Calculated properties

O6 Pt1 Sr4 [R-3c] | r2SCAN+rVV10 | magnetic moment per atom 0.0 μB per atom
KC4O3N2H4Br [P21/c] | DFT-r2SCAN | shear modulus of elasticity 7 GPa | Young modulus 19 GPa
Hg3 S2 Te1 [C2] | DFT-HSE06 | calculated lowest direct bandgap 1.71 eV | calculated band gap including spin-orbit coupling 1.66 eV
Ti5N2 [C2/c] | DFT-r2SCAN | equilibrium crystal shape (ECS) elongation 1.08 | equilibrium morphology flatness 1.03 | area fraction of the dominant facet family in the Wulff shape 24 % | Wulff-averaged surface energy 2.354 J m-2 | formation energy of a 5 nm nanoparticle -0.976 eV atom⁻¹ | equilibrium morphology sphericity 0.95
O8 Si1 Zr3 [I-42m] | DFT-r2SCAN | atomic volume 11 Å³/atom
O'3-sodium nickel oxide [C2/m] | DFT-HSE06 | calculated lowest direct bandgap 2.66 eV | density ρ 4.82 g/cm3 | ΔE vs. competing phases -35 meV/atom [measured: density = 4.72 g/cm³ (monoclinic low-temperature form)]
Cu2 Si1 Te4 Zn1(100) slab [I-4] | r2SCAN+rVV10 | E_surf 0.7 J m-2
vysotskite (PdS) [P42/m] | RPBE (remark: +1.74 eV and +1.31 eV on other faces) | ΔE_C* − ΔE_O* (RPBE) 1.629 eV
Ge1 Ni5 Si1 [P4/mmm] | DFT-r2SCAN | calculated energy band gap 0.0 eV
Ba4 N4 Zr1 [P-1] | DFT-HSE06 | calculated lowest direct bandgap 1.85 eV | calculated band gap including spin-orbit coupling 1.84 eV
As1 Fe8 O32 P7 [P1] | r2SCAN+U | shear modulus of elasticity 13 GPa | Young modulus 24 GPa
MgHgO2 [R-3m] | DFT-r2SCAN | bulk modulus K 107 GPa
ordered ZnSe0.75S0.25 [I-42m] | DFT-HSE06 | calculated energy band gap 2.7 eV
Mg2 Tl1 Y3 [P-3m1] | DFT-r2SCAN | atomic volume 27 Å³/atom
Ag4AuZn4 [I4/mmm], (301) surface | DFT-r2SCAN (remark: on (301), O next to Zn, H to Ag, Au and Zn) | r2SCAN energy of H2O fragments coadsorbed on neighboring sites -0.11 eV
Cd1 Cl6 K1 Rb3 [R-3c] | r2SCAN+rVV10 | bulk modulus K 20 GPa